When Vac_Co^× (next to 6 Al and 6 Co) in Co2AgAl2 in R3m (35-atom supercell) is calculated with DFT-r2SCAN, the mean outward shift of the defect site's first shell of neighbours is 0.007 Å and the largest shift of a host atom is 0.219 Å.

We ran DFT-r2SCAN on Vac_I^× (2-fold site) in Cs2SnBrI3 in Immm (35-atom supercell) (remark: doubtful: a label or description may not fit the structure that was computed) and found that its mean outward shift of the defect site's first shell of neighbours is 0.160 Å and its largest shift of a host atom is 0.584 Å.

When Vac_O^× in Li2BaTiO4 in I-42m (32-atom supercell) is calculated with DFT-PBEsol, the mean outward shift of the defect site's first shell of neighbours is 0.138 Å and the largest shift of a host atom is 0.149 Å.

We ran DFT-r2SCAN on Vac_Se^× (next to 3 Cr and 1 Cu) in CuCr5Se8 in I-4m2 (28-atom supercell) and found that its mean outward shift of the defect site's first shell of neighbours is 0.280 Å and its largest shift of a host atom is 0.607 Å.

We ran DFT-r2SCAN on Pb_Ge^× (site 2 of 3) in gamma-PbGe4O9 (28-atom supercell) and found that its mean outward shift of the defect site's first shell of neighbours is 0.280 Å and its largest shift of a host atom is 0.456 Å.

We ran DFT-r2SCAN on a neutral Ti-on-Si antisite (next to 1 Ni, 3 Si and 3 Ti) in Ti2CoNi2Si10 in R-3m (45-atom cell) and found that its mean outward shift of the defect site's first shell of neighbours is 0.104 Å and its largest shift of a host atom is 0.330 Å.

When a neutral Al-on-In antisite (site 2 of 3) in In3Ga4AlSb8 in Cm (48-atom cell) is calculated with DFT-r2SCAN, the mean outward shift of the defect site's first shell of neighbours is -0.122 Å and the largest shift of a host atom is 0.134 Å.

We ran DFT-r2SCAN on Vac_Sb^× (site 1 of 3) in MgLa2Ni3Sb4 in P-4m2 (30-atom supercell) and found that its mean outward shift of the defect site's first shell of neighbours is 0.141 Å and its largest shift of a host atom is 0.194 Å.

We ran DFT-r2SCAN on Vac_As^× in RuAsO4 in I4_1md (24-atom supercell) and found that its mean outward shift of the defect site's first shell of neighbours is 0.194 Å and its largest shift of a host atom is 0.285 Å.

When Vac_O^× (site 6 of 6) in RbMnO2 in P-1 (24-atom supercell) is calculated with DFT-HSE06 (remark: not the ground state; doubtful: the run may have ended in a false, metastable or unconverged electronic or spin state), the mean outward shift of the defect site's first shell of neighbours is 0.075 Å and the largest shift of a host atom is 0.351 Å.

We ran DFT-r2SCAN on Vac_N^× (site 1 of 4) in InB3N4 in P3m1 (32-atom supercell) and found that its mean outward shift of the defect site's first shell of neighbours is 0.424 Å and its largest shift of a host atom is 0.424 Å.

We ran DFT-r2SCAN on Sc_Pt^× in ScHfPt in Pnma (24-atom supercell) and found that its mean outward shift of the defect site's first shell of neighbours is 0.076 Å and its largest shift of a host atom is 0.265 Å.

When a neutral Mg vacancy in MgZnAl4O8 in R3m (56-atom cell) is calculated with DFT-r2SCAN, the mean outward shift of the defect site's first shell of neighbours is 0.037 Å and the largest shift of a host atom is 0.067 Å.

When Vac_Sb^× (site 1 of 2) in In5AsSb4 in C2/m (30-atom supercell) is calculated with DFT-PBEsol, the mean outward shift of the defect site's first shell of neighbours is 0.136 Å and the largest shift of a host atom is 0.149 Å.

When Vac_Pd^× in RhPd3 in Pm-3m (32-atom supercell) is calculated with DFT-r2SCAN, the mean outward shift of the defect site's first shell of neighbours is -0.051 Å and the largest shift of a host atom is 0.083 Å.

We ran DFT-r2SCAN on Vac_Si^× in La2Ni2GeSi in P-6m2 (24-atom supercell) and found that its mean outward shift of the defect site's first shell of neighbours is 0.220 Å and its largest shift of a host atom is 0.220 Å.